Computed values

With DFT (r2SCAN), we obtain for a (121)-oriented surface of orthorhombic Cu5As2 (space group Ibam) (remark: perhaps lowered by a distortion) a γ_surf of 0.51 J m⁻².
With DFT (r2SCAN), we obtain for monoclinic ordered Hf2.5Zr0.5N2 (space group C2/m) a calculated energy gap of 0.00 eV.
Calculations on Cu2GaAlS4 (space group I-4) with hybrid DFT (HSE06) yield a calculated direct gap E_g^dir of 2.61 eV, a calculated energy gap including spin-orbit interaction of 2.60 eV, a ρ_calc of 3.88 g/cc and a decomposition energy ΔE_d (compound minus competing phases) of 1 meV per atom.
Calculations on orthorhombic V4O9 (space group Pnma) with r2SCAN+U (remark: the magnetic order is undecided) yield a total magnetic moment per atom of 0.15 μ_B/atom.
Calculations on hexagonal Ga4SnC4 (space group P63mc) with DFT (r2SCAN) yield a V/N of 13.2 Å^3/atom.
Calculations on the (170) surface of ScNbB3 (space group Cmcm) with DFT (r2SCAN) yield a γ_surf of 2.79 J m⁻².
With DFT (r2SCAN), we obtain for orthorhombic Ta6W5Ir (space group Immm) a calculated energy gap of 0.00 eV.
With hybrid DFT (HSE06), we obtain for TlSrVO4 (space group P212121) a HSE06 Fermi surface complexity factor for electrons of 1, a HSE06 electron effective mass along the lightest direction of 1.79 m_e, a largest principal electron effective mass (HSE06) of 2.93 m_e, a smallest HSE06-calculated vertical energy difference between the electron band and the next band near the CB edge of 0.02 eV, an assured n-type complexity factor calculated with the HSE06 hybrid functional of 1 and an assured electron density-of-states effective mass (HSE06) of 2.29 m_e.